Calculated properties

Task: estimate the DFT (r2SCAN) result for the neutral F self-interstitial in LiRuF6 (P312, #149) (24-atom cell).
Answer: net spin moment of the cell 8.001 μB and largest spin moment on one atom 2.171 μB

Q: What does DFT-PBEsol give for Cr replacing Fe in Fe2PtPdSi2 (P4mm, #99) (1 in 8)?
A: The substitution energy is 0.84 eV.

Task: estimate the hybrid DFT (HSE06) result for a film, in (010) orientation, of Au3In2Sn (about 8 Å thick (on the ordered crystal's own axes), with Sb for the outermost In).
Answer: work function 4.46 eV

Task: estimate the DFT (LDA) result for a (100) film of AuIn3 (about 10 Å thick, with Ag for the outermost In) (remark: doubtful: the cells may differ in a second way, such as a distortion that only some of them made, so their differences needn't come from the stated change).
Answer: work function 4.52 eV